Calculated properties

When C substituting for N (site 1 of 8) in Sc2InAlN4 (Pmm2) (6.25% C) is calculated with r2SCAN (remark: doubtful: the cells may differ in a second way, such as a distortion that only some of them made, so their differences needn't come from the stated change), the lattice constant a is 3.148 Å, the b-axis lattice constant is 4.520 Å, the lattice parameter c is 12.57 Å, the avg. dopant–NN distance (6 neighbors) is 2.211 Å and the relative variation of the volume per atom is 1.133 %.

When AgAu3Pd4Zn2 (Amm2) is calculated with r2SCAN, the D_calc is 13.44 g/cc, the mean nearest-neighbor separation is 2.690 Å, the lattice constant a is 4.147 Å, the b-axis lattice constant is 4.156 Å, the lattice parameter c is 18.00 Å and the mean Au–neighbor distance (12 nearest neighbors) is 2.890 Å.

When H2LiNaSe2 (Pnn2) is calculated with HSE06, the hole effective mass (harmonic mean over directions) is 1.009 mₑ and the highest Gamma-point phonon wavenumber of the calculated cell is 2417 1/cm.

We ran BLYP+D3 on a zinc atom occupying a silicon lattice site (site 1 of 2) in alpha-N4Si3 (1/12 substitution) (remark: doubtful: the moment doesn't fit the electron count, so bands are partly filled on this k-mesh) and found that its net magnetic moment of the simulation cell (spin only) is 1.786 μB and its maximum local spin moment is 0.389 μB.

We ran HSE06 on the (101) surface plane of Sb2Sr2Te (I4/mmm) (d_slab = 16.6 Å) and found that its EA is 2.52 eV.

When a neutral tin antisite on the bismuth site in BiSbSe5Sn2 (Cm) (36-site supercell, all Δμ = 0 relative to the elemental phases) is calculated with AM05 (remark: doubtful: it includes the strain energy of another functional's geometry), the E_f is -0.09 eV.

When Al6AsIn2Sb7 (P3m1) is calculated with optPBE-vdW, the computed energy separation between the highest filled and lowest empty states is 0.036 eV.

When the (100) surface plane of AgCu2Mg (I4/mmm) (d_slab = 5.8 Å) is calculated with r2SCAN (remark: doubtful: the k-mesh, or the interpolation on it, may be too coarse), the work function Φ is 4.09 eV.